DFT results

[DD-PBE0 on HSE06 geometries] 4H-SiC, Ir interstitial defect, 4H, charge state 0, S = 1/2, approximately C1 symmetry: net spin magnetization summed over all C sites = 0.55 electrons, net spin magnetization summed over all Ir sites = 0.24 electrons, net spin magnetization summed over all Si sites = 0.20 electrons
[ωB97M-V/SMD//B3LYP-D4] H₃PO₄ attack on a Zr(OH)₃-OZr(OH)₃ cluster representing ZrO₂ with Zr–O bond rupture in aqueous medium, with 2 extra explicit water molecules and 1 M etchant, route where the new group first attaches to the metal (remark: this method missed its lab check; another path, with a much lower barrier, may be taken instead; the metal has fewer neighbors than in many solids, so may react far more easily than its film; the metal may hold too few waters; ωB97M-V's barriers on metals are below measured ones; forms with a further bridge, which can be much lower, were left out): Gibbs free energy of activation ΔG‡ at 25 °C for the greatest climb from the reactants or any previously reached minimum = 50.6 kJ/mol, log10(k_Eyring/s⁻¹) per bond at 25 °C with 1 mol/L etchant = 3.9
[ωB97M-V//r2SCAN+rVV10] InF₃(01-12) surface, ligand transfer F* + TiCl4 → Cl* + TiFCl3, which hands Cl to a top In atom (originally bonded to 6 F; already with 2 Cl in place of as many F), 1.17 nm² surface cell (remark: r2SCAN+rVV10 missed its lab check on barriers; a lower path may exist; no saddle was found; the ligand ends on another atom): reaction barrier with respect to the adsorbed reactant = 1.64 eV
[B3LYP-D4/C-PCM] second transition state in the aqueous cleavage of the Si-C bond of Si(OH)2-CH2 in the ring Si(OH)2CH2(SiH2CH2) (a cluster model of SiC or SiCO) by OH⁻, 3 further explicit waters, etchant at 1 mol/L, associative path; at this point: Si-C breaks and H transfer: interatomic distance r(Si-C) for the bond to the departing group = 2.567 Å, imaginary frequency (absolute value) = 224 cm⁻¹
[rev-vdW-DF2] inward diffusion of N at the Al/Ir-terminated IrAl(110) surface, the most weakly bound atom of an adsorbed layer of 5.9 N atoms/nm² (3 per cell), with the others left on the surface, from its most stable site on the surface to that up to 2.15 Å deep (remark: not checked against measurements; the layer reconstructs the surface, and other reconstructions may be lower; metastable, as a structure with two adatoms bonded lies lower; a lower route may have been missed; the saddle leads to a state with another adatom moved): E_a (overall, without ZPE) = 1.78 eV, zero-point vibrational energy (ZPVE) correction to the barrier height = -0.01 eV, pre-exponential factor at 300 °C = 6e+12 s⁻¹
[PBEsol] perovskite SrZrO₃ doped with La and K on the Sr site (1 and 1 per 8 formula units, respectively), lowest-energy configuration found, zero stress, space group Pm, pseudocubic axes a ≤ b ≤ c, single-domain response at 0 K and constant strain (remark: the same calculation in r2SCAN+rVV10 missed its lab check; the cell is polar, so this may be a frozen ferroelectric's response): lowest principal static k-value = 32.8, second-largest principal static dielectric constant = 37.1, highest principal value of the static permittivity tensor = 38.8
[r2SCAN+rVV10] α-cristobalite SiO₂(101) surface with 2.4 OSi(CH3)3 and 2.4 OH groups per nm², N atom (in a molecule with no bond to the surface; bonded to 2 C and Si; one of 3 alike) of intact adsorbed SiH(NMe2)3, surface coverage 0.61 nm⁻² (remark: one of several forms of this termination): N–C bond length = 1.45 Å, N–Si bond length = 1.72 Å, perpendicular height above the outermost heavy atom of the adsorbate-free substrate = 1.7 Å
[RPBE//rev-vdW-DF2] WOF₄* → WOF₃* + F* on tetragonal WSi₂(112), Si-terminated, 3.2 N(CH₃)₂ nm⁻² precoverage, surface cell area 1.24 nm² (remark: DFT didn't follow the whole path; the clean surface's value is doubtful): ΔE_a,app (covered − clean), with gas-phase reference states = 0.59 eV
[r2SCAN] amorphous In-Zn oxide (In:Zn = 1:2), Zn atom (bonded to 4 O at 1.94 to 2.08 Å), defect-free, quenched sample 7 (remark: such values missed their lab check; a learned potential made the glass): ⁶⁷Zn quadrupole coupling constant (C_Q) = 17.9 MHz, quadrupole asymmetry parameter η = 0.45
[HSE06 ΔSCF on r2SCAN+rVV10 geometries] silicon (100) surface (2×1) whose dimers each carry one hydrogen atom and one OH group, with all the groups on the same side of the row, C atom (in C10H10Ni; bonded to H and 2 C, and to Si of the surface; one of 2 alike) of reacted NiCp2 (inserted into a surface Si-Si bond), surface coverage 0.85 nm⁻² (remark: not checked against measurements; the surface is metastable, as it has a lower form; other products may be lower): carbon 1s core-electron binding energy shift (ΔCEBE) from C bonded to 4 H in gaseous CH₄ = -2.09 eV
[transition-state theory on RPBE//r2SCAN+rVV10] hydroxylated α-Al₂O₃(0001) with 15.3 bridging OH/nm², reaction O-AlBr2* + H2O → O-AlBr(OH)* + HBr (co-reactant's ligand exchange; following O-H* + AlBr3 → O-AlBr2* + HBr; the grafted Al is bonded to one O and two OH of the surface), 1.37 nm² surface cell (remark: r2SCAN+rVV10 missed its lab check on barriers; a lower path may exist; the products lie above the transition state; the saddle may be that of another motion): log10 of the rate constant in s⁻¹ from the adsorbed state at 300 °C = 11.2
[PBEsol ΔSCF on r2SCAN+rVV10 geometries] hydroxylated anatase TiO2(001), with 4.7 terminal OH per nm², N atom (in C8H26N4Zr; bonded to 2 C and Zr; one of 2 alike) of reacted Zr(NMe2)4 (turned into C8H26N4Zr (with H2 from the slab, on O)), coverage 0.78 per nm² (remark: its lab check passed, but had no case like this; the real surface's full reconstruction is left out; other products may be lower): N 1s binding energy (referenced to the vacuum level of the adsorbate-free surface, calibrated to one measured line) = 403.28 eV